compound  space group  functional  result
BiScO3  C2/c  r2SCAN meta-GGA  mean on site force constant (Bi) 215 N/m; mean on site force constant (Sc) 234 N/m; mean on site force constant (O) 159 N/m
Cs$_{5}$Nb$_{2}$S$_{4}$Br$_{9}$  Immm, orthorhombic  r²SCAN+rVV10  mean on site force constant (Cs) 29 N/m; mean on site force constant (Nb) 322 N/m; mean on site force constant (S) 198 N/m; mean on site force constant (Br) 53 N/m
ErRhSn  P-62m, hexagonal  r2SCAN meta-GGA  mean on site force constant (Er) 102 N/m; mean on site force constant (Rh) 98 N/m; mean on site force constant (Sn) 134 N/m
MnPtS$_{4}$  C2/m, monoclinic  r²SCAN+rVV10  mean on site force constant (Mn) 193 N/m; mean on site force constant (Pt) 331 N/m; mean on site force constant (S) 154 N/m
Mn$_{5}$GaSe$_{8}$  F-43m, cubic  r2SCAN meta-GGA  mean on site force constant (Mn) 101 N/m; mean on site force constant (Ga) 108 N/m; mean on site force constant (Se) 95 N/m
Ta2Te  P4/nmm  r²SCAN+rVV10  mean on site force constant (Ta) 195 N/m; mean on site force constant (Te) 116 N/m
Cd$_{2}$ZnSe$_{2}$S  Cmc2$_{1}$, orthorhombic  r²SCAN+rVV10  mean on site force constant (Cd) 92 N/m; mean on site force constant (Zn) 103 N/m; mean on site force constant (Se) 126 N/m; mean on site force constant (S) 138 N/m
MnHf$_{4}$(PO$_{4}$)$_{6}$  R-3, rhombohedral  r²SCAN+U  mean on site force constant (Mn) 84 N/m; mean on site force constant (Hf) 433 N/m; mean on site force constant (P) 1030 N/m; mean on site force constant (O) 361 N/m
LaY$_{2}$ScSe$_{6}$  R3, rhombohedral  r²SCAN+rVV10  mean on site force constant (La) 111 N/m; mean on site force constant (Y) 119 N/m; mean on site force constant (Sc) 100 N/m; mean on site force constant (Se) 92 N/m
SrMg2MoN4  Pmn21  r2SCAN meta-GGA  mean on site force constant (Sr) 131 N/m; mean on site force constant (Mg) 150 N/m; mean on site force constant (Mo) 723 N/m; mean on site force constant (N) 250 N/m
C$_{5}$H$_{12}$ClNO$_{2}$  P2$_{1}$, monoclinic  r²SCAN+rVV10  mean on site force constant (C) 826 N/m; mean on site force constant (H) 232 N/m; mean on site force constant (O) 501 N/m; mean on site force constant (N) 965 N/m; mean on site force constant (Cl) 43 N/m
Zn3MnSe4  P-43m  r2SCAN meta-GGA  mean on site force constant (Zn) 87 N/m; mean on site force constant (Mn) 118 N/m; mean on site force constant (Se) 116 N/m